Simulation summary

When NaKCsSb [P-3m1, #164] (-3% uniaxial strain along [11-20]) is calculated with PBEsol, the volume is 39.7 Å³ per atom.